{"compound": "RuSiO4", "space_group": "No. 12", "method": "r2SCAN meta-GGA", "formation energy [eV/atom]": -1.94}
{"compound": "Fe2MnSn", "space_group": "Cmcm", "system": "(110) surface", "method": "r2SCAN meta-GGA", "work function [eV]": 4.48}
{"compound": "AgBI4", "space_group": "No. 112", "method": "HSE06 hybrid DFT", "computed least direct gap [eV]": 3.81}
{"compound": "SrAg3GaSe4", "space_group": "Pnna", "method": "r2SCAN meta-GGA", "density [g/cm³]": 6.20, "energy above competing phases [meV/atom]": 41, "cohesive energy [eV/atom]": 3.37}
{"compound": "ScTa6Ge", "space_group": "No. 63", "method": "r2SCAN meta-GGA", "volume [Å³/atom]": 18.4}
{"compound": "vanadium dioxide (VO2)", "space_group": "No. 61", "method": "r2SCAN+U", "shear modulus [GPa]": 96, "Young's modulus [GPa]": 252}
{"compound": "Al2NbO5", "space_group": "No. 2", "method": "r2SCAN meta-GGA", "density [g/cm³]": 4.35, "energy above competing phases [meV/atom]": 42, "cohesive energy [eV/atom]": 6.55}
{"compound": "Ba2Ag2PbBi2Te4", "space_group": "No. 164", "method": "HSE06 with spin-orbit coupling", "computed band gap [eV]": 0.42}
{"compound": "BaCr4O6", "space_group": "No. 123", "method": "r2SCAN meta-GGA", "shear modulus [GPa]": 98, "Young's modulus [GPa]": 246}
{"compound": "Hf2Mn3Al", "space_group": "P63/mmc", "system": "j: 0.6, double counting: fixed, bands: pbesol, kelvin: 600", "method": "PBEsol+DMFT at 600 K with J = 0.6 eV and a fixed double counting", "magnetic ions' share of the states at the poorer edge of the gap by DMFT, taken as 0 if there is no gap or a wide band sets it [%]": 0.00}
{"compound": "AlMo4N5", "space_group": "No. 186", "method": "r2SCAN meta-GGA", "formation energy [eV/atom]": -0.67}
{"compound": "Ba8Mn3Os4WO24", "space_group": "No. 166", "method": "r2SCAN+U", "remark": "the magnetic order is undecided", "largest atomic moment [μB]": 4.19, "magnetisation [T]": 0.00, "lead of parallel spins over the best other order [meV per magnetic atom]": -21}
{"compound": "In2SnO4", "space_group": "No. 14", "method": "r2SCAN+rVV10", "volume [Å³/atom]": 14.5}
{"compound": "Rb3SiTe3", "space_group": "No. 12", "method": "r2SCAN meta-GGA", "shear modulus [GPa]": 9, "Young's modulus [GPa]": 22}
{"compound": "Sc3MoN5", "space_group": "No. 10", "method": "r2SCAN meta-GGA", "volume [Å³/atom]": 12.2}
{"compound": "thallium(I) selenide (Tl2Se)", "space_group": "No. 194", "method": "HSE06 hybrid DFT", "computed band gap [eV]": 0.00}
{"compound": "CuAsTe", "space_group": "No. 62", "system": "(201) surface", "method": "r2SCAN meta-GGA", "surface energy [J/m2]": 0.43}
{"compound": "Sc2SiSe5", "space_group": "No. 2", "method": "r2SCAN+rVV10", "computed least direct gap [eV]": 0.87}
{"compound": "Pd2In3", "space_group": "No. 164", "method": "r2SCAN meta-GGA", "net magnetic moment [μB/atom]": 0.00}
{"compound": "Co3Ni4Pt", "space_group": "P4/mmm", "system": "(101) surface", "method": "r2SCAN meta-GGA", "surface energy [J/m2]": 2.33}
{"compound": "LiSr6Ca4Cr6O26", "space_group": "No. 147", "system": "double counting: following, bands: pbesol, kelvin: 600", "method": "PBEsol+DMFT at 600 K, paramagnetic", "paramagnet's gap by DMFT [eV]": 0.0, "mass enhancement by DMFT": 1.85, "electronic heat capacity coefficient γ by DMFT, per formula unit [mJ/(mol K²)]": 284.2, "paramagnet's largest lasting local moment along one axis by DMFT [μB]": 0.82, "largest instantaneous local moment along one axis by DMFT [μB]": 1.75}
{"compound": "Fe5AsN4", "space_group": "No. 164", "method": "r2SCAN+rVV10", "formation energy [eV/atom]": -0.02}
{"compound": "LaHfSbO5", "space_group": "No. 81", "method": "r2SCAN+rVV10", "density [g/cm³]": 7.48, "energy above competing phases [meV/atom]": 54, "cohesive energy [eV/atom]": 6.59}
{"compound": "YTaN", "space_group": "No. 59", "system": "non-spin-polarized", "method": "r2SCAN meta-GGA", "volume [Å³/atom]": 16.1}